Calculated properties

Calculations on HfVTiN3 (space group P3m1) with GGA-PBEsol yield a density of 9.083 g/cm³, a mean distance to the nearest neighbour of 2.116 Å, a lattice constant a of 3.039 Å, a lattice constant c of 7.301 Å and a mean distance from the V site to its 6 nearest neighbours of 2.094 Å.

Calculations on AlInO3 (space group R-3) with GGA-PBEsol yield a density of 5.970 g/cm³, a mean distance to the nearest neighbour of 1.939 Å, a lattice constant a of 5.108 Å, a lattice constant c of 14.02 Å and a mean distance from the Al site to its 6 nearest neighbours of 1.934 Å.

Calculations on CuPt-type GaCuS2 with GGA-PBE yield a density of 4.587 g/cm³, a mean distance to the nearest neighbour of 2.337 Å, a lattice constant a of 3.744 Å, a lattice constant c of 17.66 Å and a shortest distance from Cu to another atom of 2.301 Å. Measurements on GaCuS2 (gallite, I-42d) find a density of 4.35 g/cm³ (calculated from X-ray cell).

Calculations on ordered Al0.5Ga0.5P0.75As0.25 (space group Pm) with GGA-PBEsol yield a density of 3.584 g/cm³, a mean distance to the nearest neighbour of 2.374 Å, a lattice constant a of 6.399 Å, a lattice constant b of 3.888 Å, a lattice constant c of 6.728 Å and a β of the conventional cell of 90.03 °.

Calculations on gamma-Ge3N4 (-1% [110] uniaxial strain) with GGA-PBE yield a density of 6.356 g/cm³, a mean distance to the nearest neighbour of 1.942 Å, a shortest distance from Ge to its first shell of neighbours of 1.913 Å, a longest distance from Ge to its first shell of neighbours of 2.018 Å and a mean transverse strain of 0.198 %. Measurements on unstrained Ge3N4 (γ, spinel, Fd-3m) find a density of 6.57 g/cm³.

With GGA-PBEsol, we obtain for MnInCl3 (space group R3m) (remark: not the ground state) a density of 3.740 g/cm³, a mean distance to the nearest neighbour of 2.586 Å, a lattice constant a of 7.002 Å, a lattice constant c of 8.660 Å and a mean distance from the Cl site to its 2 nearest neighbours of 2.486 Å.

Calculations on Pb4SSe3 (space group Pmm2) with rev-vdW-DF2 yield a density of 7.947 g/cm³, a mean distance to the nearest neighbour of 3.022 Å, a lattice constant a of 4.324 Å, a lattice constant b of 12.26 Å, a lattice constant c of 4.327 Å and a mean distance from the Pb site to its 3 nearest neighbours of 3.033 Å.

With GGA-PBE, we obtain for NbN (space group Fm-3m) a density of 8.232 g/cm³, a mean distance to the nearest neighbour of 2.209 Å, a lattice constant a of 4.418 Å and a shortest distance from Nb to another atom of 2.209 Å. In the lab, it shows a density of 8.47 g/cm³ (fcc) and a = 4.42 Å (rock salt).

Calculations on ordered Hf0.5Zr0.5O2 (space group Cmmm) with r²SCAN yield a density of 7.307 g/cm³, a mean distance to the nearest neighbour of 2.085 Å, a lattice constant a of 6.842 Å, a lattice constant b of 6.858 Å, a lattice constant c of 3.233 Å and a shortest distance from Zr to another atom of 2.102 Å.

With rev-vdW-DF2, we obtain for BiInCu (space group I4mm) a density of 9.302 g/cm³, a mean distance to the nearest neighbour of 2.914 Å, a lattice constant a of 3.281 Å, a lattice constant c of 12.85 Å and a mean distance from the Bi site to its 13 nearest neighbours of 3.327 Å.

With PBE+D3(BJ), we obtain for Ga2Zn2Se5 (space group P-3m1) a density of 6.118 g/cm³, a mean distance to the nearest neighbour of 2.573 Å, a lattice constant a of 3.730 Å, a lattice constant c of 14.98 Å and a mean distance from the Se site to its first shell of neighbours of 2.641 Å.

Calculations on MnCdSSe (space group P3m1) (ferromagnetic (10-11) planes stacked antiferromagnetically) with GGA-PBE yield a density of 4.533 g/cm³ and a mean distance to the nearest neighbour of 2.467 Å.

With GGA-PBEsol, we obtain for BiLi6SbO8 (space group P2) a density of 5.269 g/cm³, a mean distance to the nearest neighbour of 2.034 Å, a lattice constant a of 5.156 Å, a lattice constant b of 6.189 Å, a lattice constant c of 5.205 Å and a β of the conventional cell of 108.3 °.

With LDA, we obtain for CrBC (space group P-6m2) a density of 5.878 g/cm³, a mean distance to the nearest neighbour of 1.805 Å, a lattice constant a of 2.716 Å, a lattice constant c of 3.307 Å and a mean distance from the Cr site to its 12 nearest neighbours of 2.279 Å.

Calculations on alpha-quartz SiO2 with r²SCAN yield a density of 2.630 g/cm³, a mean distance to the nearest neighbour of 1.613 Å, a lattice constant a of 4.923 Å, a lattice constant c of 5.421 Å and a shortest distance from Si to another atom of 1.613 Å. Measurements on SiO2 (P3221) find a density of 2.6 g/cm³ (α-quartz, single crystal) and a = 4.913, c = 5.405 Å (alpha quartz, 298 K, X-ray powder diffraction).

Calculations on BaSb2 (space group Cmmm) with GGA-PBE yield a density of 5.684 g/cm³, a mean distance to the nearest neighbour of 3.207 Å, a lattice constant a of 5.006 Å, a lattice constant b of 9.310 Å, a lattice constant c of 4.774 Å and a shortest distance from Ba to another atom of 3.757 Å.